Computed values

Task: estimate the PET-OMat-S+D3(BJ) (machine-learned potential) result for Zr3S2Se4 (R3) (+2% uniaxial strain along [0001]).
Answer: energy difference ΔE with respect to the unstrained lattice 1.335 meV/atom and uniaxial tensile stress (negative in compression) 0.861 GPa

Task: estimate the DFT (PBEsol) result for Al2GaP2As (P3m1) (-1% uniaxial strain along [11-20]).
Answer: energy difference ΔE with respect to the unstrained lattice 0.835 meV/atom and uniaxial tensile stress (negative in compression) -1.230 GPa